Reacted Ta(NMe2)5 (turned into C10H31N5Ta (with H from the slab, on O)) on am-SiO2 with a surface OH concentration of 4.1 per nm² (adsorbed at an areal density of 0.69/nm²) was studied in r²SCAN on r²SCAN+rVV10 geometries (remark: one small patch, and a learned potential made the glass; the surface is metastable, as it has a lower form; other products may be lower), where its shift of the vacuum level by the adsorbate (relative to the adsorbate-free surface) equals -0.49 eV.